intermetallic NbMnPd2 (No. 123) by r2SCAN meta-GGA -> relative change in magnetic moment per unit volumetric strain, (dM/M)/(dV/V) 1.27, bulk modulus 161 GPa
KAg2MnCl6 (P1) by r2SCAN+U+rVV10 -> density of states at the Fermi energy 0.19 per eV per atom